Simulation summary

Fe2OSe (R-3m), on the lattice of Cd2OSe by DFT (r2SCAN) -> DOS near EF (about ±0.2 eV) 0.636 states/eV per atom, Fermi velocity averaged over the Fermi surface 1.799 10⁵ m/s, spin polarisation of the electronic states near the Fermi level -50.50 %, maximum local spin moment 3.555 μ_B
Al8 Rb1 Y1 (C2/m), +1.5% (010) biaxial strain by optB88-vdW -> DOS near EF (about ±0.2 eV) 0.274 states/eV per atom
ScIrSi3 (I4mm) by DFT (PBE) -> DOS near EF (about ±0.2 eV) 0.307 states/eV per atom
As1 O1 Sb1 Zn1 (P4/nmm), under an applied pressure of 3 GPa by DFT (PBEsol) -> DOS near EF (about ±0.2 eV) 0.131 states/eV per atom
C2 La6 Sn1 Zn1 (P4/mmm), lattice parameters set to La₆ZnGeC₂ values by DFT (PBEsol) -> DOS near EF (about ±0.2 eV) 0.918 states/eV per atom
Mn1 N4 Sc2 Si1 (P6̄m2) by DFT (PBE) -> DOS near EF (about ±0.2 eV) 0.246 states/eV per atom, spin polarisation of the electronic states near the Fermi level -39.33 %, maximum local spin moment 3.684 μ_B
Ni1 Pd1 (R3̄m), -1.5% strain along the [112̄0] axis, no transverse cell relaxation by DFT (PBE) -> DOS near EF (about ±0.2 eV) 1.613 states/eV per atom, Fermi velocity averaged over the Fermi surface 2.831 10⁵ m/s, spin polarisation of the electronic states near the Fermi level -77.08 %, maximum local spin moment 0.796 μ_B, energy difference ΔE with respect to the unstrained lattice 2.839 meV per atom, stress along the uniaxial loading direction (positive for tension) -4.516 GPa
chromium disulfide (I4̄2d) by DFT (LDA) -> DOS near EF (about ±0.2 eV) 0.550 states/eV per atom, spin polarisation of the electronic states near the Fermi level 54.00 %, maximum local spin moment 1.723 μ_B
NiAl (R-3m), started as C2/m by DFT (r2SCAN) -> DOS near EF (about ±0.2 eV) 0.378 states/eV per atom, Fermi velocity averaged over the Fermi surface 6.577 10⁵ m/s, total energy with respect to the CuPt structure type 1.21 meV per atom
Mo1 Si4 W1 (C2/m), ε_[100] = +2%, uniaxial by RPBE (remark: doubtful: the average over energy may be far from the value at the Fermi level itself, and can even change the other way) -> DOS near EF (about ±0.2 eV) 0.100 states/eV per atom
Ni2 Pd1 Pt1 (R3m) by DFT (r2SCAN) -> DOS near EF (about ±0.2 eV) 0.902 states/eV per atom, Fermi velocity averaged over the Fermi surface 3.840 10⁵ m/s, spin polarisation of the electronic states near the Fermi level -57.52 %, maximum local spin moment 0.915 μ_B
Bi4 Ni3 (C2/m) by DFT (LDA) -> DOS near EF (about ±0.2 eV) 0.512 states/eV per atom
Co2 V2 Zr1 (I4/mmm) by DFT (PBEsol) -> DOS near EF (about ±0.2 eV) 0.833 states/eV per atom, (ρλ)_avg over directions 27.58 10⁻¹⁶ Ω m², in-plane ρ0 × λ (⊥ c) 23.85 10⁻¹⁶ Ω m², (ρλ)_c 40.16 10⁻¹⁶ Ω m², arithmetic mean of the Voigt and Reuss shear moduli 45.14 GPa, isotropic Young's modulus in the Voigt–Reuss–Hill (VRH) scheme 124.6 GPa
Co1 Cu2 Ni1 Ti4 (P4mm), +3.6% (110) biaxial strain by DFT (PBEsol) -> DOS near EF (about ±0.2 eV) 0.924 states/eV per atom, spin polarisation of the electronic states near the Fermi level -19.33 %, maximum local spin moment 1.053 μ_B
Al3 Ni2 (R3̄m), ε_[0001] = +2%, uniaxial by PW91 -> DOS near EF (about ±0.2 eV) 0.653 states/eV per atom
Se1 Te3 Zr2 (P3m1) by optB88-vdW (remark: doubtful) -> DOS near EF (about ±0.2 eV) 0.232 states/eV per atom